First-principles data

A neutral Mo monovacancy (V$_\text{Mo}$) in Chevrel-phase Mo$_{3}$Se$_{4}$ was studied in r²SCAN+rVV10, where its total magnetic moment change ΔM upon vacancy formation equals 0.00 μB.